First-principles data

DFT (LDA) predicts that Ge3Sn [P-4m2] (-1% biaxial strain in the (100) plane) has a volume of 25.0 Å³ per atom. DFT-PBEsol predicts that AgAl3 [P4/mmm] has a volume of 16.3 Å³ per atom. DFT (LDA) gives MoSeTe [P63mc] a volume of 21.6 Å³ per atom. DFT-PBE gives Al4As2PSb [Cm] a volume of 24.3 Å³ per atom.